Calculated properties

triclinic MgAl2Te2Se2 (space group P1, triclinic) by r2SCAN+rVV10 → volume 29 Å^3/atom